First-principles data

Crystal & Symmetry & Case & Functional & Result \\
\hline
orthorhombic intermetallic MgYAl₄(100) surface & Immm & 11.2 Å thick & PBEsol & mean density of states in a window of roughly ±0.2 eV centred on EF 0.544 states/eV per atom \\
Zr5Ge4 & P63/mcm & - & PBEsol & mean density of states in a window of roughly ±0.4 eV centred on EF 0.522 states/eV per atom \\